Compound; Space group; Case; Theory; Remark; Result
sapphire (Al₂O₃); -; N_O-Hᵢ associate, charge +1, spin 1/2, about C1 symmetry, nucleus: O with 4 Al at 1.87 to 1.99 Å, 2.55 Å from the atom with the most spin; HSE06; -; "isotropic hyperfine interaction with the oxygen-17 nucleus -19.0 MHz; electron–nuclear dipolar coupling constant T for ¹⁷O (A∥ = A_iso + 2T) -14.6 MHz; eQV_zz/h at the ¹⁷O nucleus 2.74 MHz; asymmetry parameter η 0.59; N↑ − N↓ in the atom's Voronoi cell 0.083 electrons; local s-channel spin population (PAW-sphere projection) 0.003 electrons"
monoclinic HfO2; P21/c; Si on Hf's site next to a vacancy of Hf, charge -3, spin 1/2, about C1 symmetry, nucleus: O with 3 Hf at 2.05 to 2.15 Å, 2.56 Å from the atom with the most spin; PBEsol on HSE06 geometries; -; "isotropic hyperfine interaction with the oxygen-17 nucleus -10.7 MHz; electron–nuclear dipolar coupling constant T for ¹⁷O (A∥ = A_iso + 2T) -19.5 MHz; eQV_zz/h at the ¹⁷O nucleus -1.65 MHz; N↑ − N↓ in the atom's Voronoi cell 0.123 electrons"
α-quartz SiO₂; -; Cr_Si center, charge 0, spin 1, about C2 symmetry, nucleus: O with 2 Si at 1.61 Å, 4.04 Å from the atom with the most spin, mean of 2 alike; HSE06; -; "isotropic hyperfine interaction with the oxygen-17 nucleus -0.61 MHz; electron–nuclear dipolar coupling constant T for ¹⁷O (A∥ = A_iso + 2T) -0.22 MHz; eQV_zz/h at the ¹⁷O nucleus -5.30 MHz; asymmetry parameter η 0.24; N↑ − N↓ in the atom's Voronoi cell 0.001 electrons"
rutile TiO₂; P4₂/mnm; F_O center, charge 0, spin 1/2, about Cs symmetry, nucleus: O with 3 Ti at 1.88 to 2.02 Å, 2.02 Å from the atom with the most spin; r2SCAN on HSE06 geometries; in a test radical the isotropic part was over 25% off the all-electron value; "isotropic hyperfine interaction with the oxygen-17 nucleus 5.06 MHz; electron–nuclear dipolar coupling constant T for ¹⁷O (A∥ = A_iso + 2T) -2.58 MHz"